We ran r2SCAN+U on KHgCrF₆ (space group P3̄1c, no. 163) and found that its magnitude of the Hg quadrupole coupling constant is 148 MHz and its highest zero-field quadrupole resonance frequency of the Hg nuclei is 74.0 MHz.
We ran DFT (r2SCAN) on CaHfIrO6 (space group P-31c) and found that its magnitude of the Hf quadrupole coupling constant is 1133 MHz, its highest zero-field quadrupole resonance frequency of the Hf nuclei is 243 MHz, its electric field gradient Vzz at Ir is 0.61 ×10²¹ V/m², its quadrupole asymmetry parameter for iridium is 0.31, its magnitude of the Ir quadrupole coupling constant is 12.1 MHz and its highest zero-field quadrupole resonance frequency of the Ir nuclei is 6.15 MHz.
We ran DFT (r2SCAN) on BaIrCuZn (space group R3m) and found that its magnitude of the Ir quadrupole coupling constant is 489 MHz and its highest zero-field quadrupole resonance frequency of the Ir nuclei is 245 MHz.
We ran DFT (r2SCAN) on RbCoH₃ (space group P6₃/mmc, no. 194) and found that its magnitude of the Co quadrupole coupling constant is 7.50 MHz and its highest zero-field quadrupole resonance frequency of the Co nuclei is 1.61 MHz.
We ran DFT (r2SCAN) on RbHgBeF6 (space group C2) and found that its magnitude of the Hg quadrupole coupling constant is 87.2 MHz and its highest zero-field quadrupole resonance frequency of the Hg nuclei is 45.1 MHz.
We ran r2SCAN+U on Mn2IrO6 (space group Pnnm) and found that its magnitude of the Ir quadrupole coupling constant is 422 MHz and its highest zero-field quadrupole resonance frequency of the Ir nuclei is 216 MHz.
When Pd₂AuGe₄ (space group R3̄m, no. 166) is calculated with DFT (r2SCAN), the magnitude of the Au quadrupole coupling constant is 222 MHz and the highest zero-field quadrupole resonance frequency of the Au nuclei is 111 MHz.
When CuAuIn₂Se₄ (space group I4̄2m, no. 121) is calculated with r2SCAN+rVV10, the magnitude of the Au quadrupole coupling constant is 17.1 MHz and the highest zero-field quadrupole resonance frequency of the Au nuclei is 8.54 MHz.
We ran DFT (r2SCAN) on Ti₈V₂Ir (space group C2/m, no. 12) and found that its magnitude of the Ir quadrupole coupling constant is 50.5 MHz and its highest zero-field quadrupole resonance frequency of the Ir nuclei is 25.3 MHz.
When RuIr (space group Pmma, no. 51) is calculated with DFT (r2SCAN), the magnitude of the Ir quadrupole coupling constant is 10.7 MHz and the highest zero-field quadrupole resonance frequency of the Ir nuclei is 5.47 MHz.
We ran DFT (r2SCAN) on LaAu₂Ga₂Sn (space group P3̄m1, no. 164) and found that its magnitude of the Au quadrupole coupling constant is 175 MHz and its highest zero-field quadrupole resonance frequency of the Au nuclei is 87.6 MHz.
We ran DFT (r2SCAN) on Ca₂IrZn₃ (space group R3̄m, no. 166) and found that its magnitude of the Ir quadrupole coupling constant is 47.6 MHz and its highest zero-field quadrupole resonance frequency of the Ir nuclei is 23.8 MHz.
When Mn₂CoIr (space group I4̄m2, no. 119) is calculated with DFT (r2SCAN), the magnitude of the Ir quadrupole coupling constant is 102 MHz and the highest zero-field quadrupole resonance frequency of the Ir nuclei is 51.2 MHz.
We ran DFT (r2SCAN) on Sr₂Cu₃AuSb₄ (space group P4̄m2, no. 115) and found that its magnitude of the Au quadrupole coupling constant is 58.9 MHz and its highest zero-field quadrupole resonance frequency of the Au nuclei is 29.5 MHz.
When Ba₂Pt₃AuZn₄ (space group P4̄m2, no. 115) is calculated with DFT (r2SCAN), the magnitude of the Au quadrupole coupling constant is 379 MHz and the highest zero-field quadrupole resonance frequency of the Au nuclei is 189 MHz.
When Sr₂CoAuN (space group P4/mmm, no. 123) is calculated with DFT (r2SCAN), the magnitude of the Co quadrupole coupling constant is 15.2 MHz, the highest zero-field quadrupole resonance frequency of the Co nuclei is 3.25 MHz, the electric field gradient Vzz at Au is -4.97 ×10²¹ V/m², the quadrupole asymmetry parameter for gold is 0.00, the magnitude of the Au quadrupole coupling constant is 65.7 MHz and the highest zero-field quadrupole resonance frequency of the Au nuclei is 32.8 MHz.